Computed values

Q: What does r²SCAN give for ordered PbS₀.₂Se₀.₄Te₀.₄ (11-20) [#160] (4.4 Å film)?
A: The surface energy γ is 0.21 J m⁻².

Q: What does CHGNet 0.3.0 (machine-learned potential) give for the (110) surface of MnNi2Al [Fm-3m] (4.0 Å film)?
A: The surface energy γ is 1.22 J m⁻².

Q: What does PET-MAD-S 1.6 (machine-learned potential) give for the (110) facet of InP (indium(III) phosphide) (10.5 Å film)?
A: The surface energy γ is 0.73 J m⁻².
As measured, the (110) surface of InP (F-43m) has a surface energy of 0.86 J/m² (single crystal, (110) face, indentation bend fracture).

Q: What does PET-OMat-S (machine-learned potential) give for zinc-blende niobium mononitride (110) (13.5 Å film)?
A: The surface energy γ is 0.32 J m⁻².